{"compound": "K₂PdHg₂Cl₈", "space_group": "C2/m", "system": "+3% biaxial strain parallel to (100), zero out-of-plane strain", "method": "GLLB-SC", "remark": "doubtful", "hole effective mass (harmonic mean over directions) [m₀]": 4.651}
{"compound": "MgIn₂SnO₆", "space_group": "P3̄m1", "method": "r2SCAN+D3(BJ)", "hole effective mass (harmonic mean over directions) [m₀]": 0.877, "median photon energy hν for optical transitions [eV]": 6.912}
{"compound": "C₇H₄BrNSe", "space_group": "P2₁", "method": "rVV10", "remark": "doubtful", "hole effective mass (harmonic mean over directions) [m₀]": 5.074}
{"compound": "SnGeO₄", "space_group": "Cmmm", "method": "mBEEF", "hole effective mass (harmonic mean over directions) [m₀]": 1.418}
{"compound": "AuAlO2", "space_group": "Pna21", "system": "on the lattice of AgAlO2", "method": "vdW-DF-C09", "hole effective mass (harmonic mean over directions) [m₀]": 2.662}
{"compound": "Al₂SnSe", "space_group": "I4̄2d", "method": "TM", "hole effective mass (harmonic mean over directions) [m₀]": 0.498}
{"compound": "carbon dioxide", "space_group": "R3̄m", "method": "OFR2", "hole effective mass (harmonic mean over directions) [m₀]": 3.414}
{"compound": "Cu2ZnGeS4", "space_group": "Ama2", "method": "GGA-PBEsol", "hole effective mass (harmonic mean over directions) [m₀]": 0.267, "E − E(I4̄2m ordering) [meV atom⁻¹]": 3.537}
{"compound": "HgTa₂O₆", "space_group": "P4₂/mnm", "method": "BEEF-vdW", "hole effective mass (harmonic mean over directions) [m₀]": 2.259, "modulus of rigidity (Hill average) [GPa]": 60.23, "Young's modulus (Voigt–Reuss–Hill average) [GPa]": 161.7, "elastic stiffness constant C11 [GPa]": 220.3, "elastic stiffness constant C12 [GPa]": 138.4}
{"compound": "ZnSiPSb", "space_group": "Cc", "system": "fixed ZnSiPAs cell", "method": "GGA-PBEsol", "hole effective mass (harmonic mean over directions) [m₀]": 0.200, "modulus of rigidity (Hill average) [GPa]": 42.96, "Young's modulus (Voigt–Reuss–Hill average) [GPa]": 114.9, "polycrystalline Poisson's ratio ν (Hill average)": 0.338, "longitudinal wave velocity of the polycrystalline aggregate [km s⁻¹]": 5.856}
{"compound": "SrHgF4", "space_group": "Cmcm", "method": "GGA-PBEsol", "remark": "doubtful", "hole effective mass (harmonic mean over directions) [m₀]": 1.599}
{"compound": "CBrAs", "space_group": "R3m", "system": "(0001) plane strained biaxially by -1.5%", "method": "TASK", "hole effective mass (harmonic mean over directions) [m₀]": 1.573}